Simulation summary

We ran r2SCAN+rVV10 on HgBeTe2 (Pmc21) (at 300 K) and found that its phonon thermal conductivity (κph) is 2.1 W/mK, its kL (no isotope scattering) is 2.1 W/mK, its lattice thermal conductivity of a polycrystal with 100 nm grains is 1.3 W/mK, its phonon thermal diffusivity is 1.6 mm²/s, its CV is 1.36 MJ/(m³ K) and its specific-heat-weighted anharmonic phonon linewidth in percent of frequency is 2.3.

We ran r2SCAN meta-GGA on monoclinic Zn2Ge3O8 (C2/m) (for T = 300 K) and found that its phonon thermal conductivity (κph) is 11 W/mK, its kL (no isotope scattering) is 11 W/mK, its lattice thermal conductivity of a polycrystal with 100 nm grains is 6.2 W/mK, its phonon thermal diffusivity is 3.7 mm²/s, its CV is 2.90 MJ/(m³ K) and its specific-heat-weighted anharmonic phonon linewidth in percent of frequency is 2.0.

When CrSbS (P213) (at 300 K) is calculated with r2SCAN meta-GGA, the phonon thermal conductivity (κph) is 12 W/mK, the kL (no isotope scattering) is 12 W/mK, the lattice thermal conductivity of a polycrystal with 100 nm grains is 5.8 W/mK, the phonon thermal diffusivity is 6.3 mm²/s, the CV is 1.90 MJ/(m³ K) and the specific-heat-weighted anharmonic phonon linewidth in percent of frequency is 0.46.

When CoTi2O2(PO4)2 (P21/c) (at 600 K) is calculated with r2SCAN+U, the phonon thermal conductivity along the a axis is 3.0 W/mK, the phonon thermal conductivity along b is 2.5 W/mK and the lattice part of the thermal conductivity along c is 2.7 W/mK.

We ran r2SCAN meta-GGA on monoclinic Sr3P14 (P2_1/c) (for T = 600 K) and found that its phonon thermal conductivity (κph) is 0.40 W/mK, its kL (no isotope scattering) is 0.40 W/mK, its lattice thermal conductivity of a polycrystal with 100 nm grains is 0.39 W/mK, its phonon thermal diffusivity is 0.24 mm²/s, its CV is 1.67 MJ/(m³ K) and its specific-heat-weighted anharmonic phonon linewidth in percent of frequency is 7.7.

We ran r2SCAN meta-GGA on orthorhombic SrB4O7 (Pmn2_1) (for T = 600 K) and found that its phonon thermal conductivity (κph) is 6.8 W/mK, its kL (no isotope scattering) is 7.0 W/mK, its lattice thermal conductivity of a polycrystal with 100 nm grains is 5.3 W/mK, its phonon thermal diffusivity is 1.7 mm²/s, its CV is 3.95 MJ/(m³ K) and its specific-heat-weighted anharmonic phonon linewidth in percent of frequency is 1.8.

We ran r2SCAN meta-GGA on monoclinic MgCd2O3 (Cc) (for T = 300 K) and found that its phonon thermal conductivity along the a axis is 8.7 W/mK, its phonon thermal conductivity along b is 7.1 W/mK and its lattice part of the thermal conductivity along c is 8.6 W/mK.

We ran r2SCAN+rVV10 on CdIn4As4Se (R3m) (at 300 K) and found that its phonon thermal conductivity along the a axis is 10 W/mK, its phonon thermal conductivity along b is 10 W/mK and its lattice part of the thermal conductivity along c is 8.1 W/mK.

When monoclinic CsGdP4O12 (P2_1/c) (for T = 300 K) is calculated with r2SCAN meta-GGA, the phonon thermal conductivity along the a axis is 1.0 W/mK, the phonon thermal conductivity along b is 1.3 W/mK and the lattice part of the thermal conductivity along c is 1.5 W/mK.

When rhombohedral ZnIn4P4S (R3m) (for T = 600 K) is calculated with r2SCAN+rVV10, the phonon thermal conductivity along the a axis is 5.0 W/mK, the phonon thermal conductivity along b is 5.0 W/mK and the lattice part of the thermal conductivity along c is 5.2 W/mK.

We ran r2SCAN meta-GGA on matlockite-type SrBrF (for T = 600 K) and found that its phonon thermal conductivity along the a axis is 1.6 W/mK, its phonon thermal conductivity along b is 1.6 W/mK and its lattice part of the thermal conductivity along c is 0.89 W/mK.

When tetragonal Rb2V3O8 (P4bm) (for T = 300 K) is calculated with r2SCAN+U, the phonon thermal conductivity along the a axis is 1.3 W/mK, the phonon thermal conductivity along b is 1.3 W/mK and the lattice part of the thermal conductivity along c is 0.42 W/mK.